Computed values

At the PBEsol ΔSCF on r²SCAN+rVV10 geometries level, a surface Al atom (bonded to 3 N, and to Cl of the adsorbate; level with the adsorbate-free surface's top heavy atom; Al-N 1.88 to 1.94 Å, Al-adsorbate Cl 2.33 Å; one of 2 alike) beside the adsorbed product of the step TiCl4 → TiCl3* + Cl* on clean AlN(10-10) slab (adsorbed at an areal density of 1.08/nm²) (remark: its lab check passed, but had no case like this; its calibration, in a metal, may not carry over; the product may have lower forms) shows a BE(Al 2p3/2) relative to E_vac of the surface prior to adsorption (single-line experimental calibration) of 78.71 eV.